## ligand redistribution NiCl2(g) + Si2H6(g) → NiHCl(g) + SiH3SiH2Cl(g)
ωB97M-V//ωB97X-D3(BJ) results
remark: not checked against measurements; the saddle lies below the separated products
H(TS) − H(separated reactants) at 298 K on the triplet (S = 1) surface: 36.2 kJ mol⁻¹

## amorphous Ga-Zn-O with Ga:Zn = 5:1, O atom (neighbours Ga at 1.83 Å (which has 3 O), Zn at 1.91 Å (5 O), Zn at 1.97 Å (4 O); 3.34 Å from the defect) at an O vacancy (charge +1; the missing O was bonded to 3 Ga; nearest metals Ga at 1.8 Å, Ga at 1.9 Å, Ga at 2.5 Å, Zn at 3.1 Å and Ga at 3.4 Å)
DFT (r2SCAN) results
remark: not checked against measurements; a learned potential made the glass; this form is never the stable one in HSE06
Fermi contact coupling A_iso of ¹⁷O: -45.4 MHz
¹⁷O hyperfine coupling A_xx (smallest-magnitude principal value): -33.6 MHz
intermediate-magnitude principal value of the ¹⁷O hyperfine tensor: -33.8 MHz
largest-magnitude principal value of the ¹⁷O hyperfine tensor: -68.8 MHz

## gas-phase reaction AsMe2(NEtMe) → AsMe2 + NEtMe
a collision-limit estimate on r²SCAN-D4//PBE0-D3(BJ) results
remark: not checked against measurements
log10 of the upper-bound first-order rate constant (s⁻¹) in the high-pressure limit at 200 °C: -3.1
log10 of the upper-bound first-order rate constant (s⁻¹) in the high-pressure limit at 300 °C: 0.8
log10 of the upper-bound first-order rate constant (s⁻¹) in the high-pressure limit at 400 °C: 3.6

## V_O in a-In-Ga-Zn-O (In:Ga:Zn = 2:1:3), number of atoms: 162, sample index: 7
HISS + transition-state theory with r²SCAN prefactors results
remark: a learned potential made the glass; not checked against measurements
Arrhenius E_a of defect diffusivity D, charge +2, 100–400 °C: 1.84 eV
log10 of the Arrhenius prefactor of the diffusivity in cm²/s for charge +2 between 100 and 400 °C: -0.2

## the gas-phase ligand exchange SiF4 + Zn(C2H5)2 → SiF3CH2CH3 + Zn(C2H5)F
transition-state theory with Eckart tunneling on ωB97M-V//ωB97X-D3(BJ) results
remark: not checked against measurements
common logarithm of the limiting high-pressure reaction probability per collision at 100 °C: -16.2
common logarithm of the limiting high-pressure reaction probability per collision at 200 °C: -13.9
common logarithm of the limiting high-pressure reaction probability per collision at 300 °C: -12.4
common logarithm of the limiting high-pressure reaction probability per collision at 400 °C: -11.4

## gas-phase insertion pathway from SiH3CH3 + SiH2 to CH3SiH2SiH3
ωB97M-V//ωB97X-D3(BJ) results
Eckart κ(T) for the highest transition state at T = 100 °C: 1
Eckart κ(T) for the highest transition state at T = 200 °C: 1
Eckart κ(T) for the highest transition state at T = 300 °C: 1
Eckart κ(T) for the highest transition state at T = 400 °C: 1

## gaseous dichlorodioxotungsten (WO2Cl2), W atom (bonded to 2 O and 2 Cl), single molecule in vacuum
r²SCAN+rVV10 results
W-O bond distance: 1.70 Å
W-Cl bond distance: 2.24 Å

## MoSi2 (I4/mmm), free-standing 0.77 nm diameter [001] nanowire, 27 atoms per repeat, as Mo9Si18
DFT (r2SCAN) results
N(E_F): 0.419 states/(eV atom)

## reaction Cu(acac)2* + H* → Cu(acac)* + Hacac* on Al-terminated θ-CuAl2(001), Hacac: acetylacetone (enol), acac: acetylacetonate
rev-vdW-DF2 results
remark: this method puts whole depositions too far uphill; a bond is so stretched that an adsorbate may be little more than its pieces; the surface itself rearranges
energy change of the surface reaction, each species adsorbed on its own: -0.86 eV

## amorphous oxide with a metal composition of In:Ga:Zn = 4:2:3, O atom (bonded to 2 In and 2 Zn; 3.36 Å from the defect) at interstitial H (charge +1; as a hydroxyl; nearest metals Zn at 2.5 Å, Zn at 2.7 Å, Zn at 2.8 Å, In at 2.9 Å and Ga at 3.6 Å)
LAK on r²SCAN geometries results
remark: such values missed their lab check; a learned potential made the glass
nuclear quadrupole coupling constant C_Q of ¹⁷O: 3.57 MHz

## stepped silicon (001)-(2×1) surface, nonrebonded SB edge structure, all other surface sites capped by H, reaction H2O(g) → OH* + H* (dissociative adsorption) at two neighbouring atoms of a step's edge (bare Si and bare Si), 4.73 nm² supercell
r²SCAN+rVV10 results
d(O-Si) of the new bond, product: 1.66 Å
d(H-Si) of the new bond, product: 1.50 Å

## AlN(0001) with 0.75 F per top-layer Al atom, surface Al atom (bonded to 3 N, and to Cl of the adsorbate; 1.7 Å below the adsorbate-free surface's top heavy atom) beside reacted AlCl3 (split into AlCl2 (on Al and F) and Cl (on Al)), adsorbate coverage of 1.00 per nm²
r²SCAN ΔSCF on r²SCAN+rVV10 geometries results
remark: its lab check passed, but had no case like this; the slab has an unscreened polarization field; other products may be lower
final-state (screening) contribution to the Al 2p3/2 binding energy shift from the substrate line: 0.14 eV

## a-InGaZnO4 cooled at a rate of 270 × 10¹² K/s, O atom (bonded to 1 In, 1 Ga and 2 Zn; to 2 In and 2 Zn without the defect; 3.78 Å from the defect) at an O vacancy holding one H (charge -1; as H on metal; the missing O was bonded to 1 In, 1 Ga and 2 Zn; nearest metals Zn at 1.7 Å, Zn at 1.8 Å, Ga at 1.8 Å, In at 2.6 Å and Zn at 3.3 Å)
HSE06 on r²SCAN geometries results
remark: such values missed their lab check; a learned potential made the glass; it may ionize in a larger cell; metals trap two of the electrons, and in HSE06 such forms are almost never as stable as charge +1
nuclear quadrupole coupling constant C_Q of ¹⁷O: 2.45 MHz

## free pair of neutral carbon and silver atoms, lowest state found, V(r)/(Z_1Z_2e²/4πε_0r)
scalar-relativistic r²SCAN results
remark: not checked against measurements
screening function φ(0.45 Å): 0.0881
screening function φ(0.5 Å): 0.0733
screening function φ(0.6 Å): 0.0496
screening function φ(0.7 Å): 0.0324
screening function φ(0.8 Å): 0.0211
screening function φ(0.9 Å): 0.0139

## P21/m AuAl(010) with one adsorbed O atom per cell, 160 Å² surface cell, cell with β = 92°
LAK + Boltzmann transport results
remark: the same calculation in r2SCAN missed its lab check on pure metals; includes a change of the whole surface's reconstruction; a wider cell would probably scatter more
degree of diffuse electron scattering, 1 - p (0 when purely specular): 0.429
resistivity size-effect coefficient per surface, Δρ × t, thick-film limit, average over current directions: 8.76 μΩ cm nm
surface-scattering contribution to the resistivity–thickness product per surface, thick-film limit, current along [100]: 11.25 μΩ cm nm
added resistivity times thickness per surface of a thick film (current perpendicular to [100]): 6.25 μΩ cm nm
diffuse-scattering cross-section of a single defect: 31.3 Å²
rise in ρd above the clean-surface value, normalised to one defect per nm²: 6.39 μΩ cm nm

## gas-phase dissociative ionization e⁻ + TeMe(NCO) → Te(NCO) + CH3⁺ + 2 e⁻
ωB97M-V//ωB97X-D3(BJ) results
remark: not checked against measurements
reaction threshold energy from thermochemistry at 0 K: 11.95 eV